First-principles data

Q: What does r2SCAN+rVV10 give for polar orthorhombic (Pca21) Hf0.5Zr0.5O2 with Y on 3.12% of the cation sites and Ta on 3.12% of the cation sites (σ = 0, Hf15Zr15YTaO64 SQS (one configuration), homogeneous P reversal through Pbcm, O anions traversing the metal planes) (remark: not checked against measurements)?
A: The switching barrier is 147.3 meV per formula unit, the energy of the reversed state relative to the start, with the dopants left in place is 0.6 meV per formula unit and the spontaneous polarization (half the charge switched along c) is 67.5 μC/cm².

Q: What does transition-state theory on optB88-vdW//r2SCAN+rVV10 give for MoO2Cl2 adsorbed on a full inhibitor layer of chlorotrimethylsilane (bound by SiMe3Cl → SiC3H9* + Cl*; 2.0 per nm²), less one molecule per cell, on clean Mo(110) (1.54 nm² supercell) (remark: not checked against measurements; with estimated vibrations)?
A: The Arrhenius activation energy of molecular desorption (400 °C) is 4.77 eV, the log10 of the rate constant of molecular desorption in s⁻¹ (250 °C) is -27.9, the log10 of the rate constant of molecular desorption in s⁻¹ (400 °C) is -17.6 and the log10 of the rate constant of molecular desorption in s⁻¹ (550 °C) is -11.1.

Q: What does harmonic transition-state theory on r2SCAN+rVV10//rev-vdW-DF2 give for the fragmentation Ta(NH)I5(a) → TaI5(a) + NH(a) on (10-11)-oriented ε-TaN with nitrogen termination (remark: the same calculation in rev-vdW-DF2 missed its lab check on barriers; may include the slab's own magnetism; a pose with a barely broken bond is lower; the path may rise further; the barrier may be far too high, as the path may not begin at the reactant's lowest pose; only an estimate, as no saddle converged; a reactant or product has no intact minimum)?
A: The log10 of the forward rate constant in s⁻¹ (200 °C) is 7.8, the log10 of the forward rate constant in s⁻¹ (300 °C) is 8.7 and the log10 of the forward rate constant in s⁻¹ (400 °C) is 9.4.

Task: estimate the transition-state theory on r2SCAN+rVV10 result for the reaction H2 → H* + H* on OH-terminated wz-CoO(0001), 5.7 bridge-bonded OH per nm², a model for cobalt's native oxide (at a gas pressure of 10 Pa, in a 1.40 nm² simulation cell) (remark: this method missed its lab check on barriers; with estimated vibrations).
Answer: log10 of the prefactor of the reaction from the adsorbed state in s⁻¹ (250 °C) 12.0 and log10 of the rate constant of the reaction from the adsorbed state in s⁻¹ (250 °C) 7.4

Q: What does HSE06 + Boltzmann transport with a constant mean free path give for cubic Laves phase HfW2 (r2SCAN-relaxed structure) (remark: not checked against measurements)?
A: The transverse orbital magnetoresistance Δρ/ρ (averaged over three axes, with field times mean free path at 100 T nm) is 0.75 %, the transverse orbital magnetoresistance Δρ/ρ (averaged over three axes, with field times mean free path at 1000 T nm) is 25 %, the longitudinal orbital magnetoresistance Δρ/ρ (averaged over three axes, with field times mean free path at 100 T nm) is 0.12 % and the longitudinal orbital magnetoresistance Δρ/ρ (averaged over three axes, with field times mean free path at 1000 T nm) is 4.1 %.

Task: estimate the ωB97M-V/C-PCM//B3LYP-D4 result for the aqueous-phase hydrolysis of the Si-O linkage by water in the Si(OH)3-OSiF3 cluster representing SiO2 (3 additional explicit water molecules, pure water, associative mechanism) (remark: this method missed its lab check).
Answer: Gibbs energy barrier at 25 °C (largest rise from the reactants or any minimum reached first) 81.8 kJ/mol and log10 of the Eyring rate per bond in s⁻¹ (25 °C, in pure water) -1.5

Q: What does harmonic transition-state theory on optB88-vdW//rev-vdW-DF2 give for Ta(CH3)Br4(a) + H(a) → TaBr4(a) + CH4(a) on Al3Ta(110) (Al-terminated) (remark: the same calculation in rev-vdW-DF2 missed its lab check on barriers; a lower minimum lies just before the saddle)?
A: The log10 of the forward rate constant in s⁻¹ (200 °C, per site at unit coverages) is 6.9, the log10 of the forward rate constant in s⁻¹ (300 °C, per site at unit coverages) is 7.9 and the log10 of the forward rate constant in s⁻¹ (400 °C, per site at unit coverages) is 8.6.

Task: estimate the CCSD(T)//ωB97X-D3(BJ) result for the reaction SiBr3I(g) + e⁻ → SiBr2I(g) + Br⁻(g) (remark: not checked against measurements).
Answer: thermochemical threshold energy at 0 K 0.42 eV

Task: estimate the r2SCAN on HSE06 geometries result for a Ru_{Hf} center in monoclinic HfO2 (charge -1, spin 1/2, about C1 symmetry, nucleus: O with 3 Hf at 2.13 to 2.23 Å and 1 Ru at 2.23 Å, 2.23 Å from the atom with the most spin).
Answer: quadrupole coupling eQVzz/h of ¹⁷O -1.94 MHz and net spin on the atom (in its Voronoi cell) 0.013 electrons

Task: estimate the r2SCAN+rVV10 result for a surface Ir atom (bonded to 9 Ir, and to Cl of the adsorbate; 1.2 Å below the adsorbate-free surface's top heavy atom; one of 3 alike) beside reacted TaCl5 (split into Cl4Ta (on Ir and O) and Cl (on Ir)) on (2×2)-O_fcc/Ir(111) at θ_O = 0.25 (θ = 0.98 nm⁻²) (remark: other products may be lower).
Answer: shortest bond length Ir-Ir 2.69 Å, longest bond length Ir-Ir 2.74 Å and bond length Ir-Cl (to the adsorbate) 2.37 Å

Task: estimate the dielectric-dependent range-separated hybrid r2SCAN result for P substitutional at the S site of freestanding single-layer 1T-PtS2 (remark: such values missed their lab check).
Answer: transition level above valence band (+1/0) 0.52 eV, transition level below conduction band (+1/0) 2.64 eV, transition level relative to the vacuum level (+1/0) -6.75 eV, transition level above valence band (0/-1) 1.76 eV, transition level below conduction band (0/-1) 1.40 eV and transition level relative to the vacuum level (0/-1) -5.50 eV

Q: What does PBE0-D3(BJ)//ωB97X-D3(BJ) give for the gas-phase dissociative electron attachment e⁻ + SiCl3(SH) → SiCl2(SH) + Cl⁻ (remark: not checked against measurements)?
A: The thermochemical threshold energy at 0 K is 0.99 eV.